First-principles data

## orthorhombic Zr2AlSb (Pmn2_1)
r2SCAN results
calculated band gap: 0.00 eV

## monoclinic ordered Cd2Sn0.5Si0.5O4 (P2/m)
PBE+D3 results
electron effective mass: 0.15 mₑ

## tetragonal CuZr2(110), 6.8 Å thick
LDA results
DOS within ~0.2 eV of E_F: 1.371 states/eV per atom

## D019 yttrium trialuminide (P6_3/mmc)
PBEsol results
volume: 19.2 Å3/atom

## rhombohedral TaW6Mo (R-3m), neutral Mo vacancy (V_{Mo}), 32 atoms per supercell
SCAN results
DOS within ~0.4 eV of E_F: 0.480 states/eV per atom

## CsPbI2Br perovskite (P4/mmm)
MACE-MPA-0 (machine-learned potential) results
remark: doubtful: the cell and its end members may not have kept one structure
mixing energy relative to CsPbBr3 and CsPbI3 in the Pm-3m structure: -1.365 meV/atom

## rhombohedral ordered In0.5Ga0.5P0.5Sb0.5(11-20) (R3m), 8.4 Å thick
PBEsol results
CBM depth below vacuum: 4.00 eV

## monoclinic In2AlAs3 (Pm)
revPBE+D3(BJ) results
remark: doubtful: it includes the strain energy of another functional's geometry
formation energy per atom: -0.20 eV/atom

## rhombohedral chromium silicon telluride (R-3)
WC results
remark: doubtful: it includes the strain energy of another functional's geometry
formation energy per atom: -0.14 eV/atom

## trigonal ZrTa5C6 (P-3m1), neutral Zr vacancy (V_{Zr}), 48 atoms per supercell
r2SCAN results
remark: doubtful
DOS within ~0.4 eV of E_F: 0.252 states/eV per atom

## Ga3Al2P4As (Cm), (010) surface, 5.8 Å film
WC results
remark: doubtful: it includes the strain energy of another functional's geometry
surface energy: 0.92 J m⁻²

## monoclinic ordered Si1.5Ge0.5C(100) (C2), 5.0 Å thick
PBEsol results
CBM depth below vacuum: 4.18 eV

## WSeTe (P63mc), sheet, 1 layer
PBE+D3(BJ) results
remark: doubtful
E_vac − E_VBM: 4.55 eV

## trigonal In2BPSb2 (P3m1)
PBE+D3(BJ) results
DOS within ~0.2 eV of E_F: 0.138 states/eV per atom

## trigonal Gd8O8Se3S (P-3m1)
PBE results
mass density: 7.613 g/cm3
mean nearest-neighbour (NN) spacing: 2.449 Å
lattice constant a: 7.796 Å
lattice constant c: 6.858 Å
mean separation ⟨d⟩ between selenium and its 6 closest neighbors: 2.999 Å
mean separation ⟨d⟩ between sulfur and its 6 closest neighbors: 2.973 Å

## monoclinic ordered Cd0.25Zn0.75O (Pm)
r2SCAN results
lattice constant a: 5.370 Å
b: 3.305 Å
lattice constant c: 5.823 Å

## zinc-blende indium antimonide(110), 7.0 Å thick
LDA results
CBM depth below vacuum: 4.55 eV
observed: electron affinity = 4.59 eV (single crystal, (110) face, photoelectric threshold minus gap)

## tetragonal YScN2(110) (P4/mmm), 16.6 Å thick
WC results
remark: doubtful: it includes the strain energy of another functional's geometry
surface energy: 1.15 J m⁻²

## Pt (Fm-3m), (001) surface, 5.9 Å film
PBE+SOC results
remark: doubtful: it includes the strain energy of another functional's geometry
surface energy: 1.82 J m⁻²
observed: Pt (Fm-3m): mean surface energy = 2.28 J/m² (solid at melting point)

## tetragonal ordered Cs0.5K0.5HF2 (I422)
PET-MAD-S 1.6 (machine-learned potential) results
remark: doubtful: the cell and its end members may not have kept one structure
mixing energy relative to KHF2 and CsHF2 in the I4/mcm structure: 33.35 meV/atom

## GaAlB2N4 (Cm), (010) surface, 7.1 Å film
PBE0@PBE results
CBM depth below vacuum: 2.42 eV

## monoclinic ordered Sc0.6Al0.2In0.2N (Cm), neutral Sc vacancy (V_{Sc}) (site 3 of 3), 30 atoms per supercell
PBE results
remark: doubtful: the moment doesn't fit the electron count, so bands are partly filled on this k-mesh
cell spin magnetic moment: 1.122 μ_B
highest spin magnetic moment among all atomic sites: 0.118 μ_B

## delta′-niobium nitride (P6_3/mmc)
AM05 results
DOS within ~0.2 eV of E_F: 0.212 states/eV per atom
average Fermi velocity: 4.496 10⁵ m/s

## rhombohedral PdAu (R-3m), neutral H interstitial (H_{i}), 32 atoms per supercell
PBEsol results
DOS within ~0.4 eV of E_F: 0.586 states/eV per atom